{"compound": "Y2Si3", "space_group": "Cmcm", "method": "r²SCAN", "interband ε2 (3 eV)": 12, "interband ε2 (5 eV)": 10}
{"compound": "Al₅Rh₆Zn", "space_group": "Cmmm", "method": "r²SCAN", "resistivity times mean free path along worst axis [×10⁻¹⁶ Ω m²]": 24.8}
{"compound": "AuFeY₄", "space_group": "C2/c", "method": "r²SCAN", "field gradient Vzz (Fe) [×10²¹ V/m²]": -2.83, "field gradient's asymmetry (Fe)": 0.46}
{"compound": "Au₂EuO₁₆S₄", "space_group": "C2/m", "method": "r²SCAN", "formation energy [eV/atom]": -1.38}
{"compound": "AuSc₂Si₂", "space_group": "P4/mbm", "method": "r²SCAN", "mean Bader charge (Sc) [e]": 1.52, "mean Bader charge (Au) [e]": -1.39, "mean Bader charge (Si) [e]": -0.83}
{"compound": "CoRuSi", "space_group": "Pnma", "method": "r²SCAN", "formation energy [eV/atom]": -0.34}
{"compound": "AsCrOW", "space_group": "P4/nmm", "method": "r²SCAN", "remark": "metallic, and in good metals electrons carry most of the heat", "bulk over shear modulus": 2.92, "longitudinal sound speed [km/s]": 4.69, "transverse sound speed [km/s]": 2.27, "mean sound speed [km/s]": 2.55, "Debye temperature [K]": 293, "minimum lattice thermal conductivity [W/(m K)]": 0.76}
{"compound": "Co₃RuZr₂", "space_group": "P6₃/mmc", "method": "r²SCAN", "electrons per atom (filled shells, Zr 4d)": 3.1, "band centre from the Fermi level (filled shells, Zr 4d) [eV]": -2.62, "electrons per atom (filled shells, Co 3d)": 7.8, "band centre from the Fermi level (filled shells, Co 3d) [eV]": -2.58, "electrons per atom (filled shells, Ru 4d)": 7.4, "band centre from the Fermi level (filled shells, Ru 4d) [eV]": -2.76}